formula, space group, system, method, electron work function [eV]
Nb2Fe3Co, P63/mmc, (10-10) surface, DFT (r2SCAN), 4.27